Formula  Symmetry  Case  Functional  Remark  Magnetic moment per atom [μB/atom]
Ba2CrNbO6  Fm-3m  -1.6% uniaxial strain along [111]  r2SCAN+rVV10  not the ground state  0.30